1. scandium calcium hafnium oxide Sc$_2$CaHfO$_6$ [R3, no. 146]: PBE E$_{form}$ -3.4 eV/atom
2. VPtS4 [P2/m]: PBE+D3(BJ) E$_{form}$ -0.6 eV/atom
3. C2 N2 Ti1 W3 [P3m1, no. 156]: PET-OMAD-S (machine-learned potential) E$_{form}$ -0.6 eV/atom
4. Ba2ZnTeO6 [Fm-3m]: PBEsol E$_{form}$ -2.1 eV/atom